1. tin(II) telluride (SnTe), 2D sheet, uniaxially strained in-plane by +1.5%, normal to a shortest lattice vector: PET-OMat-S (machine-learned potential) energy relative to the unstrained structure 0.826 meV/atom, uniaxial stress (tension positive) 0.335 N/m
2. Co5Pd3 (C2/m, monoclinic), -3% strain applied along the [010] axis: PET-OMat-S (machine-learned potential) energy relative to the unstrained structure 9.326 meV/atom, uniaxial tensile stress (negative in compression) -8.311 GPa
3. SnGe3O8 (P2, monoclinic), -2% strain applied along the [001] axis: PET-OMat-S (machine-learned potential) energy relative to the unstrained structure 3.682 meV/atom, uniaxial tensile stress (negative in compression) -5.729 GPa
4. GaAlN2 (P3m1, trigonal), +6.75% [11-20]/[1-100] shear strain: MACE-MPA-0 (machine-learned potential) energy relative to the unstrained structure 16.87 meV/atom, shear stress 7.252 GPa
5. trigonal tellurium (P3221, trigonal), -1.6% isotropic strain within the (0001) plane: rev-vdW-DF2 energy relative to the unstrained structure 2.078 meV/atom, average in-plane stress (tensile positive) -0.627 GPa
6. SiGeO4 (P21/c, monoclinic), +2.25% isotropic strain within the (001) plane: rigid-ion Morse (force field) energy relative to the unstrained structure 11.56 meV/atom, average in-plane stress (tensile positive) 8.728 GPa
7. ScInAl2N4 (I-4, tetragonal), -1% isotropic strain within the (001) plane: PET-OMAD-S (machine-learned potential) energy relative to the unstrained structure 1.434 meV/atom, average in-plane stress (tensile positive) -1.842 GPa
8. yttrium orthoaluminate (YAlO3) (Imma, orthorhombic), -1.5% strain applied along the [100] axis: PET-OMAD-S (machine-learned potential) energy relative to the unstrained structure 2.383 meV/atom, uniaxial tensile stress (negative in compression) -5.101 GPa
9. HfTi3AlN3 (P-3m1, trigonal), -1% strain applied along the [0001] axis: CHGNet 0.3.0 (machine-learned potential) energy relative to the unstrained structure 0.447 meV/atom, uniaxial tensile stress (negative in compression) -0.985 GPa
10. WMo3N2 (Cm, monoclinic), (001) biaxial strain, ε_∥ = -4.5%, ε_⊥ = 0: PET-OMAD-S (machine-learned potential) energy relative to the unstrained structure 115.5 meV/atom, average in-plane stress (tensile positive) -39.13 GPa
11. Ge2PBr, 2D sheet, +2% in-plane biaxial strain: MACE-MPA-0 (machine-learned potential) energy relative to the unstrained structure 3.639 meV/atom, average in-plane stress (tensile positive) 1.248 N/m
12. HfZrSe4, 2D sheet, +2.4% in-plane biaxial strain: DFT (PBEsol) energy relative to the unstrained structure 11.37 meV/atom, average in-plane stress (tensile positive) 1.815 N/m
13. Ba2HfPbO6 (P4/mmm), -1.2% uniaxial strain along [001]: DFT (PBE) energy relative to the unstrained structure 1.607 meV/atom, uniaxial tensile stress (negative in compression) -2.711 GPa
14. FeCo2Ni4Au (Pmm2), +1% biaxial strain in the (100) plane: EAM (force field) energy relative to the unstrained structure 1.048 meV/atom, average in-plane stress (tensile positive) 1.380 GPa
15. WMoS4 (P-6m2, hexagonal), +0.5% isotropic strain within the (0001) plane: MACE-MPA-0+D3(BJ) (machine-learned potential) energy relative to the unstrained structure 0.936 meV/atom, average in-plane stress (tensile positive) 1.657 GPa
16. In2Ga2AlAs5 (R3m, rhombohedral), +3% isotropic strain within the (0001) plane: DFT (PBEsol) energy relative to the unstrained structure 17.17 meV/atom, average in-plane stress (tensile positive) 3.558 GPa
17. copper (Cu) (Fm-3m, cubic), +1% strain applied along the [111] axis: GFN1-xTB (tight binding) energy relative to the unstrained structure 0.189 meV/atom, uniaxial tensile stress (negative in compression) 0.496 GPa
18. VNiCu (Imm2, orthorhombic), +1.5% strain applied along the [001] axis: DFT (r2SCAN) (remark: doubtful: it includes the strain energy of another functional's geometry) energy relative to the unstrained structure 1.347 meV/atom
19. Ag2S (Cmcm), -2.4% biaxial strain in the (100) plane: MACE-MPA-0 (machine-learned potential) (remark: doubtful: it relaxed to a cell whose proportions differ from the given one's by over 8%) energy relative to the unstrained structure 1.086 meV/atom, average in-plane stress (tensile positive) -0.215 GPa
20. low quartz (silicon dioxide), -3.6% strain applied along the [0001] axis: DFT (PBE) energy relative to the unstrained structure 5.302 meV/atom, uniaxial tensile stress (negative in compression) -3.210 GPa
21. Cu4SnSiO8 (P2/m, monoclinic), (001) biaxial strain, ε_∥ = +3%, ε_⊥ = 0: DFT (PBE) energy relative to the unstrained structure 14.30 meV/atom, average in-plane stress (tensile positive) 7.252 GPa
22. K2Sb2Al2O7 (P-3m1), +1.2% shear strain between [1-100] and [0001]: PET-MAD-S 1.6 (machine-learned potential) energy relative to the unstrained structure 0.066 meV/atom, shear stress 0.114 GPa
23. TiSi3O8 (R3m, rhombohedral), -4.5% strain applied along the [1-100] axis: PET-OMat-S (machine-learned potential) energy relative to the unstrained structure -7.668 meV/atom, uniaxial tensile stress (negative in compression) -1.275 GPa
24. HZO (HfZrO4) (Pmmn, orthorhombic), +0.8% isotropic strain within the (001) plane: MACE-MPA-0 (machine-learned potential) energy relative to the unstrained structure 2.437 meV/atom, average in-plane stress (tensile positive) 4.193 GPa